r²SCAN gives Si-site Ti at the Σ11 symmetric tilt grain boundary with (113) boundary plane and [1-10] tilt axis in fluorite CoSi2 (one solute atom per 0.94 nm²) (remark: not checked against measurements) a min E_seg vs. substitutional solute in bulk CoSi2 (E_seg < 0: segregation favored) of -0.61 eV.